Computed values

Within PBEsol ΔSCF on r2SCAN+rVV10 geometries, a surface Mo atom (bonded to H and 10 Mo; level with the adsorbate-free surface's top heavy atom) beside reacted Ta(NMe2)5 (split into C8H24N4Ta (on Mo) and C2H6N (on Mo)) on bare Mo(110) (coverage 0.89 per nm²) (remark: its lab check passed, but had no case like this; other products may be lower) is found to have a Mo 3d5/2 core-level binding energy relative to EF (calibrated against one experimental peak) of 227.61 eV and a Mo 3d5/2 binding energy shift relative to the substrate peak of -0.29 eV.
Within PBEsol on HSE06 geometries, a Cu_Ti center in anatase (titania) (charge 0, spin 3/2, about C2v symmetry, nucleus: Ti with 6 O at 1.88 to 1.98 Å, 3.75 Å from the atom with the most spin, mean of 2 alike) (remark: a lower, rearranged state exists) is found to have a net unpaired spin inside the atomic Voronoi polyhedron of 0.023 electrons.